DFT results

We ran LAK on r2SCAN geometries on an O atom (bonded to 2 In and 1 Ga at 1.81 to 2.17 Å) in reduced-density amorphous InGaZnO4 (ρ = 5.53 g cm⁻³) (quenched sample no. 6, free of defects) (remark: such values missed their lab check; a learned potential made the glass) and found that its ¹⁷O NMR quadrupolar coupling parameter C_Q is 4.53 MHz.